Computed values

Q: What does r2SCAN + SOC give for orthorhombic Ti2Pd3 (#63) (r²SCAN geometry, cell setting with c < b < a)?
A: The mean Fermi velocity is 3.12 ×10⁵ m/s.

Q: What does r2SCAN + SOC give for rhombohedral TaBe3 (#166) (structure optimized with r2SCAN)?
A: The mean Fermi velocity is 4.65 ×10⁵ m/s.

Q: What does LAK give for tetragonal LiPd2Tl (#139) (structure optimized with r2SCAN)?
A: The mean Fermi velocity is 10.8 ×10⁵ m/s.

Q: What does r2SCAN + SOC give for hexagonal YPdAl (structure optimized with r2SCAN)?
A: The mean Fermi velocity is 4.81 ×10⁵ m/s.